Simulation summary

triclinic C19H15OP (No. 2) by r2SCAN+rVV10 → formation energy from the elements -0.01 eV per atom
ScTe (Fm-3m) by r2SCAN+rVV10 → formation energy from the elements -1.29 eV per atom
triclinic Li2PbPdCl8 (No. 2) by r2SCAN+rVV10 → formation energy from the elements -1.27 eV per atom
orthorhombic NaTl2MnCl5 (No. 36) by r2SCAN+U+rVV10 → formation energy from the elements -1.49 eV per atom
hexagonal silver chromium diselenide (No. 194) by r2SCAN → formation energy from the elements -0.57 eV per atom
orthorhombic Ca5Ge2P6 (No. 55) by r2SCAN → formation energy from the elements -1.00 eV per atom
Li5SbS (P4/mmm) by r2SCAN → formation energy from the elements -1.01 eV per atom
Sr3LaNi2O8 (Amm2) by r2SCAN+U → formation energy from the elements -2.44 eV per atom
orthorhombic Ti4MnN2 (No. 63) by r2SCAN → formation energy from the elements -1.17 eV per atom
monoclinic Fe3Ir (No. 10) by r2SCAN → formation energy from the elements -0.10 eV per atom
C18H15ClN4O2 (P-1) by r2SCAN+rVV10 → formation energy from the elements -0.12 eV per atom
EuBr2·H2O (Pnma) by r2SCAN → formation energy from the elements -1.72 eV per atom
monoclinic CaTa2O3(PO4)2 (No. 15) by r2SCAN → formation energy from the elements -2.96 eV per atom
CuMn2Cl6 (C2/m) by r2SCAN+U+rVV10 → formation energy from the elements -1.29 eV per atom
tetragonal ordered Zr0.8Ti0.2N (No. 87) by r2SCAN → formation energy from the elements -1.90 eV per atom
trigonal MnTiWO6 (No. 163) by r2SCAN+U → formation energy from the elements -2.54 eV per atom
monoclinic KSrPTe4 (No. 11) by r2SCAN+rVV10 → formation energy from the elements -0.80 eV per atom
triclinic Cu3Au3Zn8 (No. 2) by r2SCAN → formation energy from the elements -0.07 eV per atom
ErRh4B4 (P42/nmc) by r2SCAN → formation energy from the elements -0.65 eV per atom
trigonal NaTlTcCl6 (No. 163) by r2SCAN+rVV10 → formation energy from the elements -1.34 eV per atom
monoclinic Cu2AlSe2S (No. 9) by r2SCAN → formation energy from the elements -0.63 eV per atom
Sr2AuGa3 (Pmm2) by r2SCAN → formation energy from the elements -0.65 eV per atom
tetragonal Fe3PdPt12 (No. 123) by r2SCAN → formation energy from the elements -0.24 eV per atom
tetragonal Ca4LaS5 (No. 139) by r2SCAN → formation energy from the elements -2.43 eV per atom
trigonal HoAl3Cl12 (No. 151) by r2SCAN+rVV10 → formation energy from the elements -2.03 eV per atom
monoclinic Ca8Bi3Sb3 (No. 5) by r2SCAN+rVV10 → formation energy from the elements -1.11 eV per atom
monoclinic LiCuF5 (No. 15) by r2SCAN → formation energy from the elements -1.82 eV per atom
orthorhombic Y2MoTe3O12 (No. 62) by r2SCAN+rVV10 → formation energy from the elements -2.25 eV per atom
monoclinic BaHg2ZnF8 (No. 10) by r2SCAN → formation energy from the elements -2.43 eV per atom
Ag4Al3 (Immm) by r2SCAN → formation energy from the elements -0.04 eV per atom
NaLiO (P4/nmm) by r2SCAN → formation energy from the elements -1.66 eV per atom
orthorhombic Rh5Ga2P (No. 55) by r2SCAN → formation energy from the elements -0.65 eV per atom